Computed values

crystal	space group	case	theory	remark	result
tetragonal TiAu₄	No. 87	-1.5% uniaxial strain along [110]	DFT (PBEsol)	doubtful: the average over energy may be far from the value at the Fermi level itself, and can even change the other way	DOS near E_F (about ±0.2 eV) 0.703 states/eV per atom
orthorhombic digallium pentatelluride (Ga₂Te₅)	No. 36	+1.6% uniaxial strain along [100]	PET-MAD-S 1.6+D3(BJ) (machine-learned potential)	-	strain energy per atom 1.384 meV atom⁻¹; uniaxial stress (tension positive) 0.848 GPa
monoclinic SnCd₃S₄	No. 6	-	DFT (r2SCAN)	-	E_f -0.62 eV per atom
C3Se2	Cmce	on the lattice of C3S2	HSE06+D3(BJ)	-	computed energy gap 1.78 eV
monoclinic Cd₂Zn₈Se₃STe₆	No. 6	-	DFT (r2SCAN)	-	harmonic average of the effective mass of holes over crystal directions 0.303 m_0
SnSiAs2	I-42d	-	hybrid DFT (HSE06)	-	DOS near E_F (about ±0.2 eV) 0.045 states/eV per atom
thortveitite-type In2Ge2O7	C2/m	+1.5% shear strain between [001] and [010]	HSE06+BSE	-	589 nm refractive index with excitonic contributions included 1.954
triclinic MgPb₃TeS₂Se	No. 1	at 0.5 GPa	hybrid DFT (HSE06)	-	volume per atom 27.2 Å³ per atom